Computed values

Calculations on acetylacetone (enol) adsorbed on diamond(111), with one H on each top C atom (undissociated, 1.14 molecules/nm²) with r²SCAN+rVV10 yield a deformation energy of the surface of 0.00 eV, a deformation energy of the adsorbate of 0.00 eV, an interaction energy of the deformed adsorbate and surface of -0.50 eV and a nonlocal dispersion term of the adsorption energy of -0.39 eV.

Calculations on HCOOH on fluorinated rutile TiO₂(110) (5.2 terminal F and 5.2 bridging F per nm²) (undissociated, 0.87 molecules/nm²) with r²SCAN+rVV10 (remark: the surface is metastable, as it has a lower form) yield a deformation energy of the surface of 1.18 eV, a deformation energy of the adsorbate of 0.15 eV, an interaction energy of the deformed adsorbate and surface of -1.75 eV, a nonlocal dispersion term of the adsorption energy of -0.21 eV, a zero-point energy change on adsorption of 0.06 eV and a highest harmonic wavenumber of the adsorbate of 3150 cm-1.

Calculations on W(CO)6 adsorbed on hydroxylated wurtzite ZnO(0001), with 5.6 bridging OH per nm² (coverage 0.92 per nm², intact) with r²SCAN+rVV10 (remark: the slab has an unscreened polarization field; a bond of the surface opens) yield a deformation energy of the surface of 2.90 eV, a deformation energy of the adsorbate of 2.20 eV, an interaction energy of the deformed adsorbate and surface of -6.55 eV and a nonlocal dispersion term of the adsorption energy of -0.60 eV.

Calculations on SiH2(NHtBu)2 adsorbed on Ge(100)-(2×1), with one OH and one H on each dimer, and every OH on the same side of the row (undissociated, 0.39 molecules/nm²) with r²SCAN+rVV10 (remark: at best metastable, as a reacted form is lower in r2SCAN+rVV10) yield a deformation energy of the surface of 0.08 eV, a deformation energy of the adsorbate of 0.12 eV, an interaction energy of the deformed adsorbate and surface of -1.18 eV and a nonlocal dispersion term of the adsorption energy of -0.47 eV.

Calculations on SiH2(NHtBu)2 adsorbed on a free monolayer of WSe2 (coverage 0.66 per nm², intact) with r²SCAN+rVV10 yield a deformation energy of the surface of 0.00 eV, a deformation energy of the adsorbate of 0.02 eV, an interaction energy of the deformed adsorbate and surface of -0.66 eV and a nonlocal dispersion term of the adsorption energy of -0.53 eV.

With r²SCAN+rVV10, we obtain for AsH₃ adsorbed on the clean Pd(111) surface (undissociated, 0.95 molecules/nm²) (remark: at best metastable, as a reacted form is lower in r2SCAN+rVV10) a deformation energy of the surface of 0.03 eV, a deformation energy of the adsorbate of 0.04 eV, an interaction energy of the deformed adsorbate and surface of -1.53 eV, a nonlocal dispersion term of the adsorption energy of -0.29 eV, a zero-point energy change on adsorption of 0.04 eV and a highest harmonic wavenumber of the adsorbate of 2139 cm-1.

With r²SCAN+rVV10, we obtain for clean GaN(101̄0) with adsorbed Mo(CO)₆ (undissociated, 1.01 molecules/nm²) a deformation energy of the surface of 1.13 eV, a deformation energy of the adsorbate of 1.94 eV, an interaction energy of the deformed adsorbate and surface of -5.25 eV and a nonlocal dispersion term of the adsorption energy of -0.70 eV.

Calculations on NiCp2 adsorbed on bare TiN(100) (coverage 0.86 per nm², intact) with r²SCAN+rVV10 (remark: partly dissociated, with a bond stretched by over 18%; at best metastable, as a reacted form is lower in r2SCAN+rVV10) yield a deformation energy of the surface of 0.79 eV, a deformation energy of the adsorbate of 4.13 eV, an interaction energy of the deformed adsorbate and surface of -6.84 eV and a nonlocal dispersion term of the adsorption energy of -0.92 eV.